First-principles data

Formula & Symmetry & System & Method & Result \\
\hline
Ru & P6$_3$/mmc & H atom adsorption on the (0001) surface, unreconstructed, with the B step (close-packed, with a triangular microfacet), on the vicinal (01-19) surface with terraces 10.5 Å wide on average, between A and B steps in turn, one H per 8.1 Å of step, with H at the step, bonded to 1 Ru of the terrace, 2 Ru of the step's foot and 1 Ru of the step's edge & PBEsol & z − z(unrelaxed step edge) -0.94 Å; signed horizontal distance from the ideal, unrelaxed step edge (downhill positive) 1.65 Å; d$_{min}$(H-Ru) 1.93 Å \\
Cu & Fm-3m & solute Sn on the (111) surface, unreconstructed, with the B step (close-packed, with a triangular microfacet), on the vicinal (332) surface with terraces 11.7 Å wide, one Sn per 7.6 Å of step, with Sn in place of a step-edge Cu atom & PBEsol & z − z(unrelaxed step edge) 0.25 Å; signed horizontal distance from the ideal, unrelaxed step edge (downhill positive) 0.13 Å; d$_{min}$(Sn-Cu) 2.60 Å \\
Rh & Fm-3m & adsorbed atomic O on the (111) surface, unreconstructed, with the A step (close-packed, with a square microfacet), on the vicinal (557) surface with terraces 13.1 Å wide, one O per 8.0 Å of step, with O at the step, in an fcc hollow, bonded to 2 Rh of the terrace and 1 Rh of the step's edge & PBEsol & z − z(unrelaxed step edge) 1.25 Å; signed horizontal distance from the ideal, unrelaxed step edge (downhill positive) -1.57 Å; d$_{min}$(O-Rh) 1.99 Å \\